## OH-terminated amorphous SiO2 (4.1 OH nm⁻²), F atom (in a molecule with no bond to the surface; bonded to C; F-C 1.36 Å; one of 2 alike) of intact adsorbed hexafluorobutadiene, areal coverage of 0.69 per square nanometer
HSE06 ΔSCF on r²SCAN+rVV10 geometries results
remark: not checked against measurements; one small patch, and a learned potential made the glass; the surface is metastable, as it has a lower form
F 1s core-level binding energy shift ΔEB referenced to F in the 1.35 Å F–C bond of the free C4F6 molecule: -0.67 eV